Calculated properties

r2SCAN meta-GGA run on Y2CdF8 [C2/m] finished: energy offset between the first and second valence bands = 0.00 eV
r2SCAN meta-GGA run on erbium stannate pyrochlore finished: energy offset between the first and second valence bands = 0.00 eV